HfO2/SiO2/Si0.75Ge0.25(001) (channel strained to Si), added Sb atom (bonded to 1 O at 2.02 Å, 1 Si at 2.56 Å and 1 Ge at 2.58 Å; 0.3 Å into the Si0.75Ge0.25 from the Si0.75Ge0.25/SiO2 interface at the channel's upper face) at a Si dangling bond (backed by one Ge, one O and one Si) with Sb in place of the Si (charge 0; 0.3 Å into the Si0.75Ge0.25 from the Si0.75Ge0.25/SiO2 interface at the channel's upper face) in a stack
functional: r2SCAN ΔSCF on HSE06 geometries
remark: atoms' shifts narrowly missed their lab check; one small model of the interface; the alloy is an ordered stand-in
difference of the Sb 3d binding energy from that of gaseous SbH3 (the solid's counted from the valence band maximum of Si0.75Ge0.25, and the gas's from the vacuum level): -6.96 eV